ordered ZrTe0.5S1.5 (No. 12) / r2SCAN+rVV10 / bulk over shear modulus: 1.46 / longitudinal sound speed: 3.55 km/s / transverse sound speed: 2.12 km/s / mean sound speed: 2.35 km/s / Debye temperature: 238 K / minimum lattice thermal conductivity: 0.50 W/(m K)
Ni2Sn3 (No. 167) / DFT-r2SCAN (remark: elastically unstable) / density: 8.05 g/cm³